First-principles data

* GaAl₂B₃N₆ (Cm), V_{B}⁰ center (site 2 of 3), periodic cell with 36 atoms: PBE+D3(BJ) (remark: doubtful: the moment doesn't fit the electron count, so bands are partly filled on this k-mesh) total spin moment per cell 2.073 μB, highest spin magnetic moment among all atomic sites 0.585 μB